Simulation summary

•N≡Si2Ga dangling bond with an added F, near the interface of Si3N4 on polar-face GaN, GaN(0001)/a-Si3N4, Ga face, interface 1, distance 1.1 Å into a-Si3N4 / r2SCAN meta-GGA (remark: one site in one model; the site was built around H, so may be tight; a lower structure may be missing; the passivant doesn't stay bonded at the defect; the defect moves or rebonds away from this site; not checked against measurements) / F binding energy (positive if bound) relative to interstitial F 4.7 Å into amorphous Si3N4, Fermi level at the VBM of GaN -1.17 eV / binding energy of F relative to an interstitial F 4.7 Å into the amorphous Si3N4, EF at the GaN midgap (positive = bound) -0.71 eV / binding energy of F relative to an interstitial F 4.7 Å into the amorphous Si3N4, EF at the conduction-band minimum of GaN (positive = bound) -0.71 eV